Compound & Space group & System & Theory & Remark & Result \\
\hline
amorphous SiO$_2$ structure of typical density obtained via bond-switching moves & - & one HCl molecule, min.-energy site, 1 cell, d(center–nearest atom) = 3.1 Å in pristine glass, min. contact d(H···O) = 1.89 Å & r²SCAN on r²SCAN+rVV10 geometries & not checked against measurements; the glass is a bond-switching model & solution energy (from the free gas, negative if bound) -0.14 eV \\
bixbyite In2O3 & Ia-3 & Al on In's site next to N on O's site, charge 0, spin 1/2, on the In site with 6 O at a mean 2.18 Å, about C1 symmetry, nucleus: O with 4 In at 2.16 to 2.24 Å, 2.97 Å from the atom with the most spin & r²SCAN on HSE06 geometries & in a test radical the isotropic part was over 25% off the all-electron value & isotropic ¹⁷O hyperfine coupling a -3.95 MHz; axial ¹⁷O hyperfine coupling b (A∥ = a + 2b) -4.81 MHz \\
MFM capacitor at 0 V (ferroelectric: tetragonal P4mm KNbO$_3$ (001), both electrodes: Ir (001)) & - & thickness 16 cation planes, NbO$_2$ at the lower interface and KO at the upper, fcc Ir at the film's in-plane lattice constant, abrupt interfaces, one domain, P↑ pointing at the top interface & r²SCAN+rVV10 & not checked against measurements & out-of-plane strain in the film's middle (relative to the bulk at the same in-plane lattice) -0.3 %; mean out-of-plane polar cation-anion offset in the bulk 0.14 Å \\
the product complex of the gas-phase ligand exchange Al(CH3)2Cl + Al(N(CH3)2)3 → Al(N(CH3)2)(CH3)2 + Al(N(CH3)2)2Cl & - & singlet & ωB97X-D3(BJ) & - & Al-Cl distance (bond that the reaction forms) 2.14 Å; Al-Cl Mayer bond order (bond that the reaction forms) 1.14 \\
Si(001)-2×1 with H termination & - & reaction GeH3(g) + H* → GeH4(g) (abstraction by a radical) at a surface Ge atom next to Si, computational cell spanning 2.36 nm^2 & r²SCAN+rVV10 & - & Ge-H distance at the transition state (a bond that the reaction forms) 2.49 Å; Ge-H distance at the transition state (a bond that the reaction breaks) 1.56 Å \\
3C-SiC & - & $\mathrm{Sn_{C}}$, defect charge +2, spin moment 2 μ$_B$, concentration 1·10²⁰ cm⁻³, neglecting scattering by free electrons and holes & HSE06 (partly with r²SCAN force constants) + T-matrix and Boltzmann transport & the same calculation in r2SCAN missed its lab check on dopants that give free carriers; the defect's scattering is probably a little low; leaves out scattering by the defect's spin or reorientation; may not be converged in the phonon mesh; rough, as its electronic state depends on the k-points & reduction of the lattice thermal conductivity at 300 K 72 %; added thermal resistivity at 300 K 4.7 m K/kW \\
V$_2$N & #162 & B at a vacancy trap on the V sublattice & PBEsol on rescaled r²SCAN geometries & not checked against measurements; the lowest interstitial has a host atom off its site, which may take a high barrier to reach; in the undisturbed crystal it would dissolve less, bind to vacancies more strongly and perhaps move faster & log10 of the vacancies per host atom needed to trap half of the B (100 °C) -7.5; log10 of the vacancies per host atom needed to trap half of the B (400 °C) -4.6; log10 of the vacancies per host atom needed to trap half of the B (800 °C) -3.2 \\
Br adsorbed on clean InP(110), coverage 16.3 nm⁻² & - & in-plane supercell area: 1.47 nm2 & r²SCAN+rVV10 & a lower structure may exist; a rebuilt layer, which a real surface needn't reach; from a provisional projection & mean ICOHP of the intact back bonds to In before the modification (surface P bonded to 1 Br of the added atoms) -4.34 eV; mean ICOHP of the intact back bonds to In after the modification (surface P bonded to 1 Br of the added atoms) -4.33 eV \\
Hf$_2$Si$_2$O$_5$N$_2$ (amorphous) & - & reaction Hf-O + NH3 → Hf-NH2 + H-O of one molecule with one Hf-O bond, at one 1.89 Å bond picked as typical, with the attacked Hf bonded to 3 O and 2 N, and the leaving O to 1 Si and 1 Hf at an angle of 157° to the bond & PBE0-D3(BJ) on r²SCAN+rVV10 geometries & a learned potential made the glass & calculated gap of the cell at Γ (before the molecule comes) 4.96 eV; calculated gap of the cell at Γ (with the molecule beside it, before it reacts) 4.99 eV \\
In-Ga-Zn oxide (amorphous, 1:1:4 metal atomic ratio) & - & O atom (bonded to 3 In and 2 Zn; to 2 In and 2 Zn without the defect; 2.57 Å from the defect) at an O vacancy holding one H (charge -1; as H on metal; the missing O was bonded to 1 In and 2 Zn; nearest metals Zn at 1.6 Å, Zn at 1.8 Å, In at 1.8 Å, Zn at 2.8 Å and In at 2.9 Å) & HSE06 on r²SCAN geometries & such values missed their lab check; a learned potential made the glass; metals trap two of the electrons, and in HSE06 such forms are almost never as stable as charge +1 & quadrupole coupling C_Q of ¹⁷O 1.68 MHz \\
Ti & #194 & scandium diffusing by the vacancy mechanism, on the Ti sublattice, in a pair with one Ti vacancy & RPBE on r²SCAN geometries & not checked against measurements; a structure wasn't relaxed in its final electronic state & migration barrier (in all three dimensions) 0.61 eV; top of the highest hop in which the guest moves (above the lowest guest-vacancy pair) 0.29 eV; solute-vacancy binding energy (positive if they attract) 0.14 eV \\
wurtzite InN & - & $\mathrm{W_{In}}$, charge state +3, free-carrier scattering neglected, directionally averaged & PBEsol (partly with r²SCAN force constants) + T-matrix and Boltzmann transport & the same calculation in r2SCAN missed its lab check on dopants that give free carriers; the defect's scattering is probably a little low; from a small supercell, whose images affect the defect strongly; the host's gap nearly or wholly closes in this functional & threshold defect concentration (lowering the lattice thermal conductivity at 300 K by 10%) 3.9e+18 cm⁻³; threshold defect concentration (lowering the lattice thermal conductivity at 300 K by 50%) 6.8e+19 cm⁻³ \\